DFT results

r2SCAN+rVV10 predicts that Sr2CaTe3 [Immm] (at 300 K) has a frequency below which heat is carried (50%) of 52 cm-1 and a frequency below which heat is carried (90%) of 92 cm-1.
r²SCAN predicts that chalcopyrite ZnGeAs2 [I-42d] (at 600 K) has a frequency below which heat is carried (50%) of 46 cm-1 and a frequency below which heat is carried (90%) of 113 cm-1.